r2SCAN+rVV10 gives the (001) surface of Cs2P3 (Fmmm) (ending in half a plane of Cs over P) (remark: The ionisation energy lies outside the usual range, so it may be wrong) an outer atoms move out from slab middle (Cs) of -0.30 Å. r2SCAN predicts that a hexagonal Sc5Te3(0001) slab (P63/mcm, #193) (outermost layer a half-occupied layer of Sc, subsurface Sc3Te3) has an outer atoms move out from slab middle (Sc) of -0.04 Å. r2SCAN gives a Chevrel-phase TlMo6S8(11-20) slab (outermost layer S, subsurface MoS) an outer atoms move out from slab middle (S) of -0.05 Å. r2SCAN gives a monoclinic TbNi2B2(310) slab (C2/c, #15) (outermost layer NiB2, subsurface Tb) an outer atoms move out from slab middle (B) of -0.14 Å and an outer atoms move out from slab middle (Ni) of -0.16 Å.